Computed values

r2SCAN predicts that Ge₂O₈SiSn (Pmmm) (at the lattice parameters of Hf₂SnSiO₈) has an electron effective mass of 0.16 electron masses.
PBEsol gives O₆Si₂Ti (C2) (uniaxially strained by +2% along [010], zero transverse strain) a hole mass (harmonic mean over directions) of 2.718 m_e, an energy relative to the unstrained cell of 0.505 meV/atom and a uniaxial stress, positive in tension of 0.938 GPa.